r2SCAN+rVV10 predicts that the reaction Si-N + H2O → Si-OH + H-N of one molecule with one Si-N bond in a-SiBCN (8 at.% H, Si28B24N54C8H10 supercell) (at one 1.72 Å bond picked as typical, with the attacked Si bonded to 3 N and 1 C, and the leaving N to 1 B and 2 Si at angles of 108° and 117° to the bond, at the transition state) (remark: the glass is a bond-switching model; other bonds change too; the attacked bond doesn't fully break) has an imaginary wavenumber with the rest of the glass held still of 1337 cm-1, a distance from the attacked Si to the leaving N of 1.80 Å, a distance from the attacked Si to the molecule's O of 2.41 Å, a distance from the molecule's O to the transferred H of 1.30 Å and a distance from the leaving N to the transferred H of 1.30 Å.
r2SCAN+rVV10 predicts that the reaction Si-N + HF → Si-F + H-N of one molecule with one Si-N bond in non-crystalline Si2N2O (at one 1.75 Å bond picked as typical, with the attacked Si bonded to 4 N, and the leaving N to 3 Si at angles of 109° and 121° to the bond, at the transition state) (remark: a learned potential made the glass; the attacked bond doesn't fully break) has an imaginary wavenumber with the rest of the glass held still of 868 cm-1, a distance from the attacked Si to the leaving N of 1.85 Å, a distance from the attacked Si to the molecule's F of 2.03 Å, a distance from the molecule's F to the transferred H of 1.11 Å and a distance from the leaving N to the transferred H of 1.41 Å.
r2SCAN+rVV10 gives the reaction Si-O + HF → Si-F + H-O of one molecule with one Si-O bond in organosilicate glass (SiCOH) with CH2 as a quarter of its bridges (modelled as Si32C16O48H32) (at one 1.63 Å bond picked as typical, with the attacked Si bonded to 4 O, and the leaving O to 2 Si at an angle of 128° to the bond, at the transition state) (remark: the glass is a bond-switching model) an imaginary wavenumber with the rest of the glass held still of 316 cm-1, a distance from the attacked Si to the leaving O of 1.80 Å, a distance from the attacked Si to the molecule's F of 1.95 Å, a distance from the molecule's F to the transferred H of 1.30 Å and a distance from the leaving O to the transferred H of 1.09 Å.
r2SCAN+rVV10 gives the reaction Si-H + H2 → Si-H + H2 of one molecule with one Si-H bond in non-crystalline SiCN hydrogenated to 39 at.% H (cell formula Si36N22C28H54) (at one 1.46 Å bond picked for a low product, with the attacked Si bonded to 1 H and 3 N, and the leaving H to 1 Si, at the transition state) (remark: the glass is a bond-switching model; other bonds change too) an imaginary wavenumber with the rest of the glass held still of 1228 cm-1, a distance from the attacked Si to the leaving H of 1.68 Å, a distance from the attacked Si to the molecule's attacking H of 1.67 Å, a distance from the molecule's attacking H to the transferred H of 1.10 Å and a distance from the leaving H to the transferred H of 0.99 Å.
r2SCAN+rVV10 gives the reaction Si-Si + H2 → Si-H + H-Si of one molecule with one Si-Si bond in amorphous SiC:H dielectric whose H atomic fraction is 42% (represented by Si40C44H60) (at one 2.4 Å bond picked as typical, with the attacked Si bonded to 3 C and 1 Si, and the leaving Si to 1 H, 1 C and 2 Si at angles of 106°, 107° and 115° to the bond, at the transition state) (remark: the glass is a bond-switching model; other bonds change too; the highest of 2 saddles; a higher saddle may lie on the way) an imaginary wavenumber with the rest of the glass held still of 717 cm-1, a distance from the attacked Si to the leaving Si of 2.90 Å, a distance from the attacked Si to the molecule's attacking H of 1.97 Å, a distance from the molecule's attacking H to the transferred H of 1.32 Å and a distance from the leaving Si to the transferred H of 2.66 Å.